## Sn atom dissolved interstitially in amorphous Al₂O₃, charge state +2, averaged over cells
DD-PBE0 on r²SCAN geometries results
remark: not checked against measurements; a learned potential made the glass; a lower path may be missing
barrier to migrate 10 Å from its lowest site: 4.50 eV

## α-cristobalite SiO₂(101) surface with 4.9 single silanol groups per nm², band of the bend of OH bonded to Hf and Si (one mode per cell) at the reacting site after the step O-H* + HfCl4 → O-HfCl3* + HCl, lateral cell size 1.6 nm²
PBEsol results
remark: not checked against measurements; the product may have lower forms; rough, from few k-points
infrared intensity (per cell, summed over both in-plane directions): 120 km/mol

## the gas-phase dissociative electron attachment e⁻ + NbF4Cl → NbF3Cl + F⁻
PBE0-D3(BJ)//ωB97X-D3(BJ) results
remark: not checked against measurements
thermochemical threshold energy at 0 K: 1.77 eV

## intermediate in the aqueous cleavage of the Si-Cl bond of Si(SiH3)3-Cl (a cluster model of silicon after a halogen's etch) by F⁻, 2 further explicit waters, etchant at 1 mol/L, associative path; at this point: adduct
ωB97M-V/SMD//B3LYP-D4 results
Si-Cl Wiberg bond order (bond to the leaving group): 0.24
intrinsic atomic orbital charge on the central Si: 0.47 e
intrinsic atomic orbital charge on the leaving Cl: -0.71 e
Si-F Wiberg bond order (new bond): 0.46

## non-crystalline HfO₂ layer over a non-crystalline InGaZn₄O₇ underlayer, In atom (bonded to 6 O at 2.11 to 2.32 Å; 7.1 Å into the amorphous InGaZn4O7 from the interface) in a stack
PBEsol ΔSCF on HSE06 geometries results
remark: atoms' shifts narrowly missed their lab check; one small model of the interface
core-level In 3d binding-energy shift (relative to the mean line inside the amorphous InGaZn4O7): -0.11 eV
initial-state part of the In 3d shift (relative to the mean line inside the amorphous InGaZn4O7): -0.15 eV
final-state (screening) part of the In 3d shift (relative to the mean line inside the amorphous InGaZn4O7): 0.04 eV

## bare Si(100), with buckled dimers (p(2×2)), B atom (in BF2; bonded to 2 F, and to Si of the surface) of reacted BF3 (split into BF2 (on Si) and F (on Si)), coverage 0.85 per nm²
PBEsol ΔSCF on r²SCAN+rVV10 geometries results
remark: not checked against measurements; other products may be lower; less sure, as electrons probably drifted into a level that the hole pulls down
core-level B 1s binding-energy shift (relative to B bonded to 3 F in gaseous BF3): -5.32 eV

## NCC + N channel of gas-phase C₂N₂ dissociation, parent molecule: cyanogen
B2GP-PLYP-D3(BJ)//ωB97X-D3(BJ) results
remark: not checked against measurements
bond dissociation energy at 0 K: 8.73 eV

## GaF3(01-12) at its fivefold site, reaction Ga* + 3 F* + Sn(acac)2(g) → Ga vacancy + GaF2(acac)(g) + SnF(acac)(g) at a top Ga atom (originally bonded to 5 F), 2.01 nm² cell
rev-vdW-DF2//r²SCAN+rVV10 results
remark: r2SCAN+rVV10 missed its lab check on which materials etch
overall reaction energy per atom removed: 2.56 eV